antipolar orthorhombic (Pbca) HfO2 with Si on 12.5% of the cation sites, with the dopants filling adjacent cation planes in turn, normal to the polar phase's c axis, Hf28Si4O64 supercell, cell shape and volume relaxed to zero stress; HSE06 on r2SCAN+rVV10 geometries (remark: not checked against measurements); calculated energy gap (counting any defect levels) 5.64 eV
MeCHO adsorbed on Co(0001), with a full layer of H in fcc hollows, non-dissociative adsorption, θ = 1.19 nm⁻²; rev-vdW-DF2 (remark: not checked against measurements; at best metastable, as a reacted form is lower in r2SCAN+rVV10); Ead (negative values indicate attraction to the surface) -0.25 eV